Simulation summary

Ir3Mg2Ta2 (R-3m, No. 166), Ru_Ir (11-fold site), 1 out of 12 by r2SCAN → density of states within about 0.4 eV of the Fermi energy 0.353 states/eV per atom